Simulation summary

CoRu$_{2}$Si in F$\bar{4}$3m by SCAN -> N(E) within ~0.2 eV of E$_{F}$ 0.600 states/eV per atom, average v$_{F}$ 3.520 10⁵ m/s, near-E$_{F}$ spin polarization 12.00 %, largest on-site spin moment 1.725 Bohr magnetons
Mg$_{2}$PbTe$_{4}$Zn in Pm by SevenNet-l3i5 (machine-learned potential) (remark: without LO-TO splitting) -> ω$_{max}$(Γ) 223 cm^-1